Crystal	Space group	Theory	Net magnetic moment [μB/atom]
ZrICl$_2$	Pmmn	r²SCAN+rVV10	0.00